Calculations on Ga3AlN4 in Cmcm with HSE06 yield a ΔE$_f$ of -0.75 eV per atom.